Calculations on one N atom replacing one O atom in amorphous In-Ga-Zn oxide (In:Ga:Zn atomic ratio 2:2:1) (on a host O site, original nearest neighbours Ga (1.86 Å), Ga (1.92 Å) and In (2.17 Å)) with HISS (remark: a learned potential made the glass; not checked against measurements, and a related check on crystals missed; a single hole may be bound too weakly; one site in one model) yield a U_eff of 0.33 eV.
Calculations on a Si vacancy near the SiO2/4H-SiC(1-100) interface (3.7 Å past interface 1 into 4H-SiC, position bonded to 4 carbon atoms) with r²SCAN (remark: one site in one model; the same calculation in HSE06 missed its lab check) yield a U_eff (q = -2) of 0.62 eV and a U_eff (q = -3) of 0.45 eV.
With HSE06, we obtain for Si-site In near the a-SiO2/a-InGaZnO4 interface (z = 1.4 Å into a-SiO2 (z = 0 at interface 1), bonding neighbors: 4 O) (remark: one site in one model; this method missed its lab check) a U_eff (q = 0) of 0.31 eV.
With HISS, we obtain for Hf-site In near the a-HfO2/a-InGa3Zn2O8 interface (z = 1.8 Å into a-HfO2 (z = 0 at interface 1), bonding neighbors: 6 O) (remark: one site in one model; involves a charge at which the stack's own anions bond to each other; the same calculation in HSE06 missed its lab check) a U_eff (q = 0) of -0.56 eV.
With HSE06, we obtain for a near-interface Ge dangling bond backed by three Ge, GeO2 on Ge(110) (d_int = 0.7 Å (in Ge, from interface #2)) (remark: one site in one model; this method failed its lab check on Si and SiC) a U_eff (q = 0) of 0.38 eV.
Calculations on interstitial B near the interface of HfO2/SiO2 on Si(001) (model 2) (0.0 Å into the amorphous SiO2 from interface 3, the second interface of SiO2 with HfO2, bonded to 2 O at charge +3, bonded to 2 Hf + 1 O at charge -1) with HISS (remark: one site in one model; includes a wider rearrangement of the stack; the defect moves or rebonds away from this site; not converged with the cell's size; its depth differs with its charge; the same calculation in HSE06 missed its lab check) yield a U_eff (q = +2) of -1.56 eV, a U_eff (q = +1) of 5.01 eV and a U_eff (q = 0) of -1.68 eV.
With HISS, we obtain for Ga at the Si site near the SiO2-on-Al0.25Ga0.75N polar-face interfaces (interface 2, Al0.25Ga0.75N (000-1) (N face)/amorphous SiO2, d = 5.8 Å into the SiO2, site bonded to 4 O atoms) (remark: one site in one model; includes a wider rearrangement of the stack; involves a charge at which the stack's own anions bond to each other; not converged with the cell's size; the same calculation in HSE06 missed its lab check) a U_eff (q = +1) of 0.29 eV.
Calculations on an N dangling bond (backed by two Si and one Ga) near the interface of Si3N4 on the polar faces of Al0.25Ga0.75N (1.3 Å into the amorphous Si3N4 from interface 1, the metal face, (0001), of Al0.25Ga0.75N against Si3N4) with HISS (remark: one site in one model; the carrier is trapped on other atoms nearby; involves a charge at which the stack's own anions bond to each other; the same calculation in HSE06 missed its lab check) yield a U_eff (q = 0) of 0.30 eV.
Calculations on interstitial O atom in the vicinity of the a-Al2O3/a-In3GaZn2O8 interface (2.7 Å into the amorphous In3GaZn2O8 from interface 1, bonded to 1 In + 1 O + 1 Zn at charge +1, bonded to 2 Ga + 1 In at charge -2) with HSE06 (remark: one site in one model; the defect moves or rebonds away from this site; not converged with the cell's size; its depth differs with its charge; this method missed its lab check) yield a U_eff (q = 0) of 0.94 eV.
With TASK, we obtain for interstitial O near the interface of amorphous La2O3 on amorphous SiO2 (3.2 Å into the amorphous La2O3 from interface 1, bonded to 4 La + 1 O at charge +2, bonded to 4 La at charge -2) (remark: one site in one model; includes a wider rearrangement of the stack; the defect moves or rebonds away from this site; not converged with the cell's size; the same calculation in HSE06 missed its lab check) a U_eff (q = +1) of -0.46 eV.
Calculations on an Al vacancy near the interface of pseudomorphic Al0.5Ga0.5N on GaN(0001) (6.0 Å into the Al0.5Ga0.5N from interface 2, the N face, (000-1), of GaN against Al0.5Ga0.5N, at a site bonded to 4 N) with TASK (remark: one site in one model; the defect moves or rebonds away from this site; not converged with the cell's size; the same calculation in HSE06 missed its lab check) yield a U_eff (q = +3) of 1.08 eV.
Calculations on nitrogen vacancy (V_N) in the vicinity of the HfO2/GaN(0001) interface (GaN (0001) Ga-face against HfO2, interface 1, 4.1 Å into GaN, site bonded to 4 Ga) with TASK (remark: one site in one model; the same calculation in HSE06 missed its lab check) yield a U_eff (q = +2) of -0.23 eV, a U_eff (q = +1) of 2.66 eV and a U_eff (q = 0) of -0.02 eV.
With HSE06, we obtain for interstitial hydrogen near the interface of a HfO2/SiO2 stack on Si0.5Ge0.5(001) strained to the Si lattice (1.3 Å into amorphous SiO2 from interface 1, the upper Si0.5Ge0.5(001) face against SiO2, bonded to 1 Si at charge +1 and to 1 Si at charge -1) (remark: one site in one model; its rebonding leaves an atom further out short of a bond; not converged with the cell's size; this method missed its lab check) a U_eff (q = 0) of -0.28 eV.
With DD-PBE0, we obtain for a-In-Ga-Zn-O (In:Ga:Zn = 10:1:1) containing an O_i defect (site hosting a peroxo group at defect charge 0, one O having In neighbors at 2.23 and 2.25 Å, its partner Zn at 1.97 Å and In at 2.26 and 2.41 Å) (remark: a learned potential made the glass; not checked against measurements, and a related check on crystals missed; a single hole may be bound too weakly; one site in one model) a U_eff of -0.53 eV.
With TASK, we obtain for interstitial H near the interface of orthorhombic Hf0.5Zr0.5O2(100) on amorphous Al2O3 (0.2 Å into the orthorhombic Hf0.5Zr0.5O2 from interface 2, bonded to 1 O at charge +1, bonded to 1 Al at charge -1) (remark: one site in one model; the H stays a proton, with its electrons on the stack's own atoms; its depth differs with its charge; the same calculation in HSE06 missed its lab check) a U_eff (q = 0) of -3.22 eV.
Calculations on V_O near the interface of amorphous Al2O3 deposited on monolayer MoS2 (z = 3.8 Å into a-Al2O3 (z = 0 at interface 2), bonding neighbors: 3 Al) with HISS (remark: one site in one model; a nearby site is lower; a lower state of another sort isn't counted; not converged with the cell's size; a lower structure may be missing; the same calculation in HSE06 missed its lab check) yield a U_eff (q = +1) of 0.52 eV.